DFT results

## c-CeO2(111) (fluorite, Fm-3m, free-standing slab, 6 cation layers), (1×2) surface supercell, unpassivated, 2 Gd_Ce + 1 V_O per 102 Å², dopants in the top cation layer
LDA on r²SCAN+rVV10 geometries results
remark: the same calculation in r2SCAN+rVV10 missed its lab check
segregation energy from the film's middle (negative if favorable): -0.187 eV per Gd